amorphous phase of In-Ga-Zn-O with 10:1:1 cation stoichiometry, In atom (neighbours O at 2.11, 2.24, 2.24, 2.33 and 2.38 Å; H at 1.76 Å; nearest metal Zn at 3.13 Å; 1.76 Å from the defect) at interstitial H (charge -1; as H on metal; nearest metals In at 1.8 Å, Zn at 2.7 Å, In at 2.9 Å, In at 3.3 Å and Ga at 3.3 Å) / LAK on r2SCAN geometries (remark: such values missed their lab check, which had only other elements; a learned potential made the glass; the structure isn't a minimum in HSE06; usually not the lowest form at this charge) / ¹¹⁵In quadrupolar coupling constant C_Q -323 MHz / quadrupolar asymmetry parameter η_Q 0.59
amorphous indium-zinc oxide (1:3 In:Zn), In atom (bonded to 6 O; 2.93 Å from the defect) at interstitial H (charge -1; as H on metal; nearest metals Zn at 1.6 Å, Zn at 1.7 Å, Zn at 2.7 Å, In at 2.9 Å and Zn at 3.2 Å) / HSE06 on r2SCAN geometries (remark: such values missed their lab check, which had only other elements; a learned potential made the glass; usually not the lowest form at this charge; includes a lasting rearrangement of the glass) / ¹¹⁵In quadrupolar coupling constant C_Q -274 MHz
amorphous indium-gallium oxide (1:1 In:Ga), In atom (bonded to 5 O at 2.12 to 2.26 Å), melt-quench model no. 5, without defects / LAK on r2SCAN geometries (remark: such values missed their lab check, which had only other elements; a learned potential made the glass; the sign means little, as η is near 1) / ¹¹⁵In quadrupolar coupling constant C_Q -242 MHz
amorphous In-Zn oxide (In:Zn = 5:1), In atom (bonded to 6 O; to 5 O without the defect; 3.71 Å from the defect) at an O vacancy with one H 3.4 Å away (charge -1; as H on metal; the missing O was bonded to 3 In and 1 Zn; the metals nearest to the vacant site are In at 1.7 Å, In at 2.0 Å, In at 2.4 Å, In at 2.5 Å and Zn at 3.7 Å) / HSE06 on r2SCAN geometries (remark: such values missed their lab check, which had only other elements; a learned potential made the glass; the structure isn't a minimum in HSE06; it may ionize in a larger cell; metals trap two of the electrons, and in HSE06 such forms are almost never as stable as charge +1) / ¹¹⁵In quadrupolar coupling constant C_Q -352 MHz
amorphous phase of In-Ga-Zn-O with 2:3:1 cation stoichiometry, In atom (bonded to 6 O at 2.10 to 2.45 Å), melt-quench model no. 6, without defects / LAK on r2SCAN geometries (remark: such values missed their lab check, which had only other elements; a learned potential made the glass) / ¹¹⁵In quadrupolar coupling constant C_Q -246 MHz
amorphous indium-gallium oxide (1:2 In:Ga), In atom (with a share of the trapped electrons; neighbours O at 2.10, 2.38 and 2.54 Å; nearest metal Ga at 3.04 Å; 2.52 Å from the defect) at an O vacancy holding one H (charge -1; as H on metal; the missing O was bonded to 1 In and 3 Ga; nearest metals Ga at 1.7 Å, Ga at 1.9 Å, Ga at 2.2 Å, In at 2.5 Å and Ga at 3.4 Å) / LAK on r2SCAN geometries (remark: such values missed their lab check, which had only other elements; a learned potential made the glass; it may ionize in a larger cell; metals trap two of the electrons, and in HSE06 such forms are almost never as stable as charge +1) / ¹¹⁵In quadrupolar coupling constant C_Q -398 MHz / quadrupolar asymmetry parameter η_Q 0.34
amorphous In-Ga oxide (In:Ga = 2:1), In atom (bonded to 6 O at 2.13 to 2.32 Å), defect-free, quenched sample 7 / r2SCAN with semicore states (remark: such values missed their lab check, which had only other elements; a learned potential made the glass) / ¹¹⁵In quadrupolar coupling constant C_Q -211 MHz
amorphous indium-zinc oxide (1:2 In:Zn), In atom (bonded to 6 O at 2.00 to 2.48 Å), melt-quench model no. 6, without defects / r2SCAN with semicore states (remark: such values missed their lab check, which had only other elements; a learned potential made the glass) / ¹¹⁵In quadrupolar coupling constant C_Q -360 MHz
amorphous In-Ga-Zn oxide (In:Ga:Zn = 1:1:2), In atom (bonded to 6 O; 3.93 Å from the defect) at an O vacancy (charge 0; the missing O was bonded to 1 Ga and 2 Zn; nearest metals Zn at 1.6 Å, Ga at 1.6 Å, Zn at 2.1 Å, Zn at 3.3 Å and Ga at 3.3 Å) / r²SCAN (remark: such values missed their lab check, which had only other elements; a learned potential made the glass; includes a lasting rearrangement of the glass; the sign means little, as η is near 1) / ¹¹⁵In quadrupolar coupling constant C_Q 142 MHz / quadrupolar asymmetry parameter η_Q 0.95
amorphous phase of In-Ga-Zn-O with 3:2:1 cation stoichiometry, In atom (bonded to 5 O; to 6 O without the defect; 2.88 Å from the defect) at an O vacancy holding one H (charge -1; as H on metal; the missing O was bonded to 2 In and 2 Ga; nearest metals Ga at 1.7 Å, Ga at 1.9 Å, In at 2.9 Å, In at 3.4 Å and In at 3.4 Å) / LAK on r2SCAN geometries (remark: such values missed their lab check, which had only other elements; a learned potential made the glass; it may ionize in a larger cell; metals trap two of the electrons, and in HSE06 such forms are almost never as stable as charge +1; includes a lasting rearrangement of the glass) / ¹¹⁵In quadrupolar coupling constant C_Q -227 MHz
amorphous In₂O₃, In atom (bonded to 5 O at 2.00 to 2.33 Å), melt-quench model no. 5, without defects / LAK on r2SCAN geometries (remark: such values missed their lab check, which had only other elements; a learned potential made the glass) / ¹¹⁵In quadrupolar coupling constant C_Q -241 MHz
amorphous phase of In-Ga-Zn-O with 4:1:1 cation stoichiometry, In atom (bonded to 5 O; 3.11 Å from the defect) at an O vacancy holding two H (charge +2; as one H on metal and a hydroxyl; the missing O was bonded to 3 In; nearest metals In at 2.1 Å, In at 2.1 Å, In at 2.2 Å, In at 3.0 Å and In at 3.5 Å) / r²SCAN (remark: such values missed their lab check, which had only other elements; a learned potential made the glass; the structure isn't a minimum in HSE06) / ¹¹⁵In quadrupolar coupling constant C_Q -272 MHz / quadrupolar asymmetry parameter η_Q 0.34
amorphous phase of In-Ga-Zn-O with 2:1:3 cation stoichiometry, In atom (bonded to 6 O; 3.25 Å from the defect) at interstitial H (charge -1; as H on metal; nearest metals Zn at 1.7 Å, Zn at 1.7 Å, Zn at 2.5 Å, Zn at 2.7 Å and In at 3.0 Å) / HSE06 on r2SCAN geometries (remark: such values missed their lab check, which had only other elements; a learned potential made the glass; usually not the lowest form at this charge; includes a lasting rearrangement of the glass) / ¹¹⁵In quadrupolar coupling constant C_Q 109 MHz
amorphous In-Ga oxide (In:Ga = 3:1), In atom (bonded to 6 O; 3.85 Å from the defect) at interstitial H (charge +1; as a hydroxyl; nearest metals In at 2.4 Å, In at 2.4 Å, In at 2.8 Å, In at 2.9 Å and In at 2.9 Å) / LAK on r2SCAN geometries (remark: such values missed their lab check, which had only other elements; a learned potential made the glass) / ¹¹⁵In quadrupolar coupling constant C_Q -125 MHz
low-density amorphous structure of InGaZnO₄ at 5.53 grams per cubic centimetre, In atom (bonded to 5 O; 3.21 Å from the defect) at an O vacancy holding one H (charge -1; as H on metal; the missing O was bonded to 1 Ga and 2 Zn; nearest metals Zn at 1.2 Å, Zn at 1.8 Å, Ga at 1.9 Å, Zn at 3.3 Å and Ga at 3.8 Å) / r²SCAN (remark: such values missed their lab check, which had only other elements; a learned potential made the glass; it may ionize in a larger cell; metals trap two of the electrons, and in HSE06 such forms are almost never as stable as charge +1; the sign means little, as η is near 1) / ¹¹⁵In quadrupolar coupling constant C_Q 183 MHz / quadrupolar asymmetry parameter η_Q 0.90
amorphous In-Ga oxide (In:Ga = 1:5), In atom (bonded to 6 O; 3.46 Å from the defect) at interstitial H (charge +1; as a hydroxyl; nearest metals Ga at 2.4 Å, Ga at 2.5 Å, Ga at 2.6 Å, Ga at 3.0 Å and Ga at 3.4 Å) / HSE06 on r2SCAN geometries (remark: such values missed their lab check, which had only other elements; a learned potential made the glass) / ¹¹⁵In quadrupolar coupling constant C_Q 200 MHz